- A15 Mo3Ga (space group Pm-3n), r2SCAN structure: PBEsol average Fermi velocity 4.85 ×10⁵ m/s
- NiTiAs (space group Pnma, #62), crystal structure from r2SCAN, cell edges b, a, c in order of increasing length: LAK average Fermi velocity 2.07 ×10⁵ m/s
- Pt₅Ti₃ (space group Ibam, #72), relaxed using the r2SCAN functional, a the shortest axis and b the longest: PBEsol average Fermi velocity 2.63 ×10⁵ m/s
- ScRuSi (space group Pnma), r2SCAN structure, axes b < a < c: r²SCAN with spin–orbit coupling average Fermi velocity 2.86 ×10⁵ m/s
- LaRuSi (space group P4/nmm), r2SCAN structure: r²SCAN with spin–orbit coupling average Fermi velocity 3.80 ×10⁵ m/s
- Ga₅Rh₃ (space group P-1, #2), r2SCAN-relaxed structure, a < b < c: r²SCAN average Fermi velocity 3.35 ×10⁵ m/s
- cubic BiAuCa, geometry optimized at the r²SCAN level: r²SCAN (remark: without dispersion, so weakly bound layers or chains may lie too far apart) average Fermi velocity 5.76 ×10⁵ m/s
- AuTe₂Cl (space group Cmcm, #63), relaxed using the r2SCAN functional, a the shortest axis and b the longest: r²SCAN (remark: without dispersion, so weakly bound layers or chains may lie too far apart; its Fermi surface is small, so slight doping could change this greatly) average Fermi velocity 4.96 ×10⁵ m/s